DFT results

We ran DFT-r2SCAN on a Zn atom (bonded to 4 O; to 5 O without the defect; 3.00 Å from the defect) at an O vacancy holding two H (charge 0; as two H on metals; the missing O was bonded to 1 Ga and 3 Zn; nearest metals Zn at 1.6 Å, Ga at 1.9 Å, Zn at 1.9 Å, Zn at 3.0 Å and Zn at 3.2 Å) in amorphous ternary oxide containing gallium and zinc in a mole ratio of 1 to 2 (remark: such values missed their lab check; a learned potential made the glass; the sign means little, as η is near 1) and found that its quadrupole coupling C_Q of ⁶⁷Zn is -22.7 MHz and its field-gradient asymmetry η is 0.95. We ran DFT-r2SCAN on gold impurity atoms dissolved in tetragonal tungsten silicide WSi<sub>2</sub> (#139) (chemical-potential range limited by precipitation of the pure elements or by vacancies forming spontaneously, without other compounds as competing phases) (remark: not checked against measurements; may not be converged with the cell's size; this route is in doubt) and found that its equilibrium activation energy of diffusion as an interstitial, from its most stable site (W-rich) is 5.89 eV and its equilibrium activation energy of diffusion as an interstitial, from its most stable site (Si-rich) is 5.42 eV. We ran ωB97M-V//ωB97X-D3(BJ) on gaseous Ru(C4H6)(CO)2 (name: (butadiene)dicarbonylruthenium) and found that its change in the cation's energy on relaxing from the neutral's geometry is -1.11 eV and its change in the anion's energy on relaxing from the neutral's geometry is -0.23 eV. When a free pair of neutral niobium and indium atoms (lowest state found, referenced to the free atoms) is calculated with scalar-relativistic MP2 (remark: not checked against measurements), the interaction energy (1.5 Å apart) is 30.24 eV, the interaction energy (1.6 Å apart) is 20.14 eV, the interaction energy (2 Å apart) is 2.732 eV, the interaction energy (2.2 Å apart) is -0.142 eV and the interaction energy (2.4 Å apart) is -1.354 eV. We ran rev-vdW-DF2 on Mo(111) with one Mo atom 5.2 Å below the surface replaced by Si and found that its height of Si above the clean surface's top atoms is -5.18 Å, its displacement of Si from the lattice site is 0.02 Å, its distance from Si to the nearest Mo is 2.66 Å, its Bader charge of Si is -0.43 e and its largest displacement of a host atom is 0.06 Å. When cleavage along a (0001) plane doped with Sn at Co sites in hexagonal Co (#194) (4.78 Sn atoms/nm² (1 per 4 primitive surface cells), charge-neutral supercell, cleaved between atomic layers 1.98 Å apart) is calculated with DFT-PBEsol, the traction (at a rigid opening of 0.25 Å) is 24.5 GPa, the traction (at a rigid opening of 0.45 Å) is 29.8 GPa, the traction (at a rigid opening of 0.51 Å) is 30.0 GPa, the traction (at a rigid opening of 0.65 Å) is 29.0 GPa, the traction (at a rigid opening of 0.9 Å) is 24.5 GPa and the traction (at a rigid opening of 1.4 Å) is 14.0 GPa. When the reaction SnHCl<sub>2</sub>(g) + e⁻ → SnCl<sub>2</sub>(g) + H⁻(g) is calculated with B2GP-PLYP-D3(BJ)//ωB97X-D3(BJ) (remark: not checked against measurements), the thermochemical threshold energy at 0 K is 0.38 eV. We ran ωB97M-V without VV10//ωB97X-D3(BJ) on gaseous BBrI2 (name: bromodiiodoborane) and found that its dipole moment is 0.09 D. We ran RPBE//r2SCAN+rVV10 on the etch step (*CH2)SiF2(CH3) + HF(g) + NH3(g) → *CH3 + NH3(g) + SiF3(CH3)(g) (HF breaking the last Si-C back bond, with NH3 as the proton's relay) on hydroxylated (101) face of α-cristobalite (SiO<sub>2</sub>) bearing 4.9 Q³ silanols per nm² (1.63 nm² surface cell) (remark: r2SCAN+rVV10 missed its lab check on barriers; a higher saddle may lie on the way; the saddle covers only a later part of the step; the saddle covers only part of the step) and found that its reverse barrier (from the adsorbed products) is 2.67 eV. When the initial uptake of HfCl4 with no inhibitor on Si0.5Ge0.5(100)-(2×1), with one H on each dimer atom versus amorphous SiO2 with 4.1 OH per nm² (precursor partial pressure 10 Pa) is calculated with transition-state theory on ωB97M-V//r2SCAN+rVV10 (no better than guessing on published processes) (remark: r2SCAN+rVV10 missed its lab check on sticking probabilities; first steps on ideal surfaces, not a film's selectivity; one patch of a glass that a learned potential made; the limits are for a further step that takes 1 s or no time; the slab has a lower form; this approach missed its lab check on selectivity), the lower limit of log10 of the uptake rate on H-terminated SiGe over that on SiO2 (150 °C) is -16.0, the lower limit of log10 of the uptake rate on H-terminated SiGe over that on SiO2 (250 °C) is -13.6, the lower limit of log10 of the uptake rate on H-terminated SiGe over that on SiO2 (350 °C) is -11.9, the upper limit of log10 of the uptake rate on H-terminated SiGe over that on SiO2 (150 °C) is -12.5, the upper limit of log10 of the uptake rate on H-terminated SiGe over that on SiO2 (250 °C) is -10.9 and the upper limit of log10 of the uptake rate on H-terminated SiGe over that on SiO2 (350 °C) is -9.8. When allyl cation formation by electron impact in the gas phase (e + Fe(C3H5) → C3H5⁺ + Fe + 2e) is calculated with ωB97M-V//ωB97X-D3(BJ) (remark: not checked against measurements; a ground state's spin is unsure), the thermochemical threshold energy at 0 K is 9.10 eV. When the reaction aniline → C6H6N* + H* (by C-H scission) on clean (111) facet of Cu (at a gas pressure of 10 Pa, in a 0.88 nm² simulation cell) is calculated with transition-state theory on r2SCAN+rVV10 (remark: this method missed its lab check on sticking probabilities; with estimated vibrations), the log10 of the prefactor of the reaction from the adsorbed state in s⁻¹ (250 °C) is 12.7 and the log10 of the rate constant of the reaction from the adsorbed state in s⁻¹ (250 °C) is -0.1. We ran r2SCAN+rVV10 on a rock-salt MgO supercell with 8 of its 16 Mg atoms replaced by Be (lowest-energy configuration found, zero stress, space group P1, pseudocubic axes with a ≤ b ≤ c) (remark: not checked against measurements; the rock-salt cell is probably only metastable; the rock-salt cell is far from its ideal form) and found that its lattice constant a is 3.925 Å, its lattice constant b is 4.281 Å, its lattice constant c is 4.332 Å, its volume per formula unit is 18.19 Å³ and its largest deviation of a cell angle from 90° is 1.3 degrees. We ran HISS on Si-site Ta (TaSi) in beta-Si<sub>3</sub>N<sub>4</sub> (overall spin moment 0 μB when the defect charge is +1, 1 μB when it is 0) (remark: such barriers missed their lab check, and real ones can be far lower) and found that its Marcus capture barrier (electron capture at charge +1) is 1.75 eV, its classical capture barrier from the configuration-coordinate curves (hole capture at charge 0) is 2.46 eV and its Marcus capture barrier (hole capture at charge 0) is 2.36 eV. When the gas-phase dissociative ionization e⁻ + YCl2(SMe) → YCl2 + SMe⁺ + 2 e⁻ is calculated with r2SCAN-D4//ωB97X-D3(BJ) (remark: not checked against measurements), the thermochemical threshold energy at 0 K is 12.78 eV. When the reaction Ti(N(CH3)2)2* + H* → Ti(N(CH3)2)* + HN(CH3)2* on Si/Ti-terminated Ti5Si3(0001) is calculated with r2SCAN+rVV10//rev-vdW-DF2 (remark: the same calculation in rev-vdW-DF2 missed its lab check; run without spin, with rev-vdW-DF2's change with spin added; the program warned about an electronic state; the saddle is only one stage's, and another may be higher; DFT didn't follow the whole path), the activation barrier from the separately adsorbed reactants is 2.28 eV. We ran r2SCAN-D4//ωB97X-D3(BJ) on the gas-phase dissociative electron attachment e⁻ + BCl3(NMe3) → BCl2(NMe3) + Cl⁻ (remark: not checked against measurements) and found that its thermochemical threshold energy at 0 K is 1.18 eV. We ran rev-vdW-DF2//r2SCAN+rVV10 on an initially bare amorphous HfO<sub>2</sub> slab with 5.0 O/nm² removed and 2 Cl added in place of each (1.20 nm² surface cell) (remark: a rebuilt layer, which a real surface needn't reach; one patch of a glass that a learned potential made) and found that its shift of the vacuum level from the unmodified surface (against the potential deep in the slab) is 1.35 eV. We ran r2SCAN+rVV10 on the etch reaction MgCl2(s) + 2 NH3(g) → MgCl2(NH3)2(g) of MgCl<sub>2</sub> bulk phase (R-3m) and found that its overall reaction energy per atom removed is 0.26 eV. When the 24 Zn atoms in non-crystalline InGaZnO<sub>4</sub> formed by cooling at 3 kelvin per picosecond (non-defective cell, melt-quench realization 2) is calculated with DFT-r2SCAN (remark: such values missed their lab check; a learned potential made the glass), the mean size of the quadrupole coupling C_Q of ⁶⁷Zn (over all) is 20.6 MHz, the mean size of the quadrupole coupling C_Q of ⁶⁷Zn (over the 20 bonded to 4 O) is 20.1 MHz and the mean size of the quadrupole coupling C_Q of ⁶⁷Zn (over the 4 bonded to 5 O) is 23.3 MHz. When β-phase Ga<sub>2</sub>O<sub>3</sub> (C2/m) at a doping level of 3.2×10²¹ cm⁻³ (Nb substituting for 8.33% of the Ga atoms) (neutral impurity under periodic boundary conditions, site surrounded by 6 O, site-symmetry group m (C<sub>s</sub>), cell held at the undoped r2SCAN lattice, without spin-orbit coupling) is calculated with TASK on r2SCAN geometries (remark: not checked against measurements; dopant states pin the Fermi level, so the carrier count is an estimate), the share of the conduction band edge on Nb is 5.0 % and the spin splitting of the conduction band edge (minority minus majority) is 0.053 eV. When the NH<sub>2</sub>⁻ + ZrF<sub>2</sub> fragmentation channel in DEA to gaseous ZrF<sub>2</sub>(NH<sub>2</sub>) is calculated with CCSD(T)//ωB97X-D3(BJ) (remark: not checked against measurements; a ground state's spin is unsure), the thermochemical threshold energy at 0 K is 3.93 eV. We ran DFT-r2SCAN on a Zn atom (bonded to 4 O; 3.85 Å from the defect) at an O vacancy (charge 0; the missing O was bonded to 3 In and 1 Ga; nearest metals In at 2.0 Å, In at 2.1 Å, In at 2.3 Å, Ga at 2.6 Å and In at 3.5 Å) in a-InGaZnO (In:Ga:Zn = 5:1:3) (remark: not checked against measurements; a learned potential made the glass; it may ionize in a larger cell; with the core hole its sign may differ) and found that its initial-state Zn 1s binding-energy shift (relative to its element's mean in the defect-free film) is -0.01 eV and its initial-state Zn 1s binding-energy shift (relative to the same atom without the defect) is -0.03 eV. We ran ωB97M-V//ωB97X-D3(BJ) on gaseous BMeBr (name: bromo(methyl)boron) and found that its B 2p share of the extra electron's orbital in the relaxed anion is 40 %, its B 2s share of the extra electron's orbital in the relaxed anion is 32 %, its Br 4p share of the extra electron's orbital in the relaxed anion is 10 %, its H 1s share of the extra electron's orbital in the relaxed anion is 5 %, its share of the extra electron's orbital in the relaxed anion that lies outside the free atoms' occupied shells is 9 % and its root-mean-square radius of the extra electron's orbital in the relaxed anion is 1.9 Å.